crystal, symmetry, theory, result
vanadium chromium germanide V2CrGe6, "C222, orthorhombic", r²SCAN, quadrupole coupling size (Cr) 1.89 MHz; highest NQR line (Cr) 1.05 MHz
Y3Al2Sn2, Immm, r²SCAN, interband ε2 (0.5 eV) 26; interband ε2 (0.75 eV) 21; interband ε2 (1 eV) 14; interband ε2 (1.25 eV) 12; interband ε2 (1.5 eV) 14; interband ε2 (2 eV) 20
Y3RhAu2In3, P-62m, r²SCAN, mean Bader charge (Y) 1.73 e; mean Bader charge (Rh) -1.32 e; mean Bader charge (Au) -1.79 e; mean Bader charge (In) -0.09 e
Sc-Hf-Pd-Pt compound ScHfPdPt, "F-43m, cubic", r²SCAN, reflectance (450 nm) 16 %; reflectance (550 nm) 49 %; reflectance (633 nm) 62 %; reflectance (650 nm) 63 %